- cinnabar cadmium telluride, substitutional Mn on the Cd site, 16.7% Mn doping: DFT-PBEsol net magnetic moment of the simulation cell (spin only) 4.991 μ_B, largest local magnetic moment (spin contribution) 4.235 μ_B
- Mo2SSe2Te [P3m1], I substituting for S, 1 in 4: WC (remark: doubtful) net magnetic moment of the simulation cell (spin only) 0.005 μ_B, largest local magnetic moment (spin contribution) 0.002 μ_B
- Al6GaBP8 [I-4m2], neutral Al-on-P antisite (next to 1 B), 32-atom cell: PBE+D4 (remark: doubtful: the moment doesn't fit the electron count, so bands are partly filled on this k-mesh) net magnetic moment of the simulation cell (spin only) 0.667 μ_B, largest local magnetic moment (spin contribution) 0.263 μ_B
- lithium bromide (LiBr) [I4/mmm, #139], neutral missing Br atom, +2% biaxial strain in the (001) plane, 32-atom supercell: DFT (LDA) net magnetic moment of the simulation cell (spin only) 1 μ_B, largest local magnetic moment (spin contribution) 0.143 μ_B